| crystal | space group | system | method | remark | formation energy with Fermi level in mid gap [eV] |
|---|---|---|---|---|---|
| Bi₂Se₃ | #12 | nickel replacing bismuth, 4i site at (0.02, 0, 0.29), under the growth conditions most favorable for the defect | r²SCAN+rVV10 with HSE06 band edges | - | 1.14 |
| Bi₂GeTe₄ | #166 | bismuth vacancy, at the allowed chemical potentials that minimize its formation energy | r²SCAN+rVV10 with HSE06 band edges | further charges may be stable | 0.27 |
| HgCd7Te8 | F-43m | interstitial Te, in the growth that favours it most | r²SCAN+rVV10 with HSE06 band edges | - | 1.73 |
| 1T-SnSe₂ | - | arsenic replacing selenium, at the allowed chemical potentials that minimize its formation energy | r²SCAN+rVV10 with HSE06 band edges | - | 0.95 |